{"compound": "Ga2PN", "space_group": "P3m1", "method": "GGA-PBEsol", "bulk modulus [GPa]": 111}